First-principles data

compound & symmetry & theory & remark & E$_{f}$ [eV/atom] & measured \\
\hline
Ti3Cu4SiGe & P-62m & PET-OMAD-S (machine-learned potential) & - & -0.43 & - \\
Ce2Li2O2TeS & Imma & SOGGA & - & -2.18 & - \\
cubic TiCu$_{5}$ & F$\bar{4}$3m & DFT (LDA) & doubtful: it includes the strain energy of another functional's geometry & 0.00 & - \\
CaIr2Sn7 & I4/mmm & DFT-HSE06 & - & -0.32 & - \\
cubic Hf$_{3}$Sn & Pm$\bar{3}$m & vdW-DF-C09 & - & -0.28 & - \\
tetragonal neptunium tetrabromide & I4$_{1}$/amd & DFT-PBEsol & - & -1.29 & NpBr4 (C2/m): formation enthalpy -184.5 kcal/mol (298 K, solution calorimetry) \\
Al4NP2As & Pmm2 & mBEEF & - & -0.73 & - \\
trigonal Ba$_{3}$Mg$_{2}$Cu$_{2}$Bi$_{4}$ & P$\bar{3}$m1 & SevenNet-l3i5+D3(BJ) (machine-learned potential) & - & -0.55 & - \\